Simulation summary

## In2NP in R3m, in the In2NAs lattice
PBE results
density of states within about 0.2 eV of the Fermi level: 0.149 states/eV per atom